Calculated properties

Calculations on Sc₂HfPd (P4/mmm) with PET-OMat-S (machine-learned potential) (remark: without LO-TO splitting) yield a highest zone-center phonon of 223 cm⁻¹.